## Bi₂GeTe₄ [R3̄m, #166]
r2SCAN+rVV10 results
static dielectric constant: 419.3

## V₂O₅ [Cc, #9]
r2SCAN+U results
static dielectric constant: 23.7
expt.: V2O5 (Pmmn): static permittivity 13.8

## GeNb2O6 [Cc]
r2SCANh results
static dielectric constant: 35.7

## YMgCN₃ [R3m, #160]
r2SCAN results
static dielectric constant: 14.2

## InSb₂Se₄I [C2/m, #12]
r2SCAN results
static dielectric constant: 58.1

## Ti₅Cr₄GeO₁₈ [P1, #1]
r2SCAN, with HSE06's ε∞ results
static dielectric constant: 25.7

## Ta₂CaO₆ [Pmn2₁, #31]
r2SCANh results
static dielectric constant: 81.3
expt.: Ta2CaO6 (phase not stated): static permittivity 21.2 (ceramic, microwave frequency)

## SiTeO₄ [P2₁/m, #11]
r2SCAN+D4 results
static dielectric constant: 11.1

## Li4Al2Ti5Nb4O25 [Cmc21]
r2SCAN results
static dielectric constant: 22.7

## Ti₃Sr₂O₈ [Cmm2, #35]
r2SCAN results
static dielectric constant: 107.6

## Zn₃Te₂S [P2₁, #4]
r2SCANh results
static dielectric constant: 9.6

## MgBa₂B₆O₁₂ [R3̄, #148]
HSE06 results
static dielectric constant: 7.7

## TaCrO₄ [Cmmm, #65]
r2SCAN+U, with HSE06's ε∞ results
static dielectric constant: 65.1
expt.: TaCrO4 (P42/mnm): static permittivity 9.7 (ceramic, at 4 GHz)

## Al₂BeSiN₄ [I4̄, #82]
r2SCAN results
static dielectric constant: 8.4

## Al₆O₁₉P₄ [C2, #5]
r2SCAN results
static dielectric constant: 4.7

## YWMoO6 [P312]
r2SCAN, with HSE06's ε∞ results
static dielectric constant: 28.5